First-principles data

formula & space group & experimental value & functional & κL along a at 300 K (BTE, r2SCAN) [W/m-K] & r2SCAN lattice thermal conductivity κL in the b direction at 300 K from the phonon Boltzmann equation [W/m-K] & κph ∥ c (300 K, BTE, r2SCAN) [W/m-K] & phonon mean-free-path at a normalised accumulated thermal conductivity of 0.5 at 300 K (Peierls–Boltzmann equation, r²SCAN) [nm] & κL (avg., isotopically pure, 300 K, r2SCAN-BTE) [W/m-K] & four-phonon contribution to the total scattering rate of heat-carrying phonons at 300 K (BTE, r2SCAN) [%] \\
\hline
ordered MgSn₀.₅Si₀.₅P₂ & No. 82 & - & DFT (r2SCAN) & 17.06 & 17.06 & 16.59 & 224.8 & 17.73 & 5.8 \\
alpha-Al2O3 & R-3c & thermal conductivity 0.3 W/(cm K) (corundum, in the basal plane, 298 K), thermal conductivity 0.42 W/(cm K) (sapphire, single crystal, along c) & DFT (r2SCAN) & 34.64 & 34.64 & 38.14 & 49.9 & 35.86 & 3.2 \\
Mg₂Ge₃O₈ & No. 12 & - & DFT (r2SCAN) & 14.44 & 18.55 & 24.52 & 82.9 & 19.56 & 2.6 \\
open-framework Si (Si24) & No. 63 & Si (diamond, Fd-3m): thermal conductivity 156 W/(m K) (293 K), thermal conductivity 149 W/(m K) (298 K) & DFT (r2SCAN) & 92.00 & 65.42 & 35.68 & 308.7 & 67.08 & 7.0 \\